Computed values

Crystal & System & Theory & Remark & log10 of the uptake rate ratio of Cu(111) to SiOCH at 150 °C & log10 of the uptake rate ratio of Cu(111) to SiOCH at 250 °C & log10 of the uptake rate ratio of Cu(111) to SiOCH at 350 °C \\
\hline
bare Cu(111) versus methylated amorphous SiO2 (a model of SiOCH), with 2.8 Si-CH3 and 1.4 OH per nm² & initial uptake of pentakis(dimethylamido)tantalum after the inhibitor bis(dimethylamino)dimethylsilane (100 Pa; a full layer wherever it stays), precursor at 10 Pa & transition-state theory on r²SCAN+rVV10 (no better than guessing on published processes) & this method missed its lab check on sticking probabilities; first steps on ideal surfaces, not a film's selectivity; one patch of a glass that a learned potential made; the slab may have a lower form; this approach missed its lab check on selectivity; uptake on Cu(111) may be too high; uptake on SiOCH is rough & 10.3 & 9.5 & 8.7 \\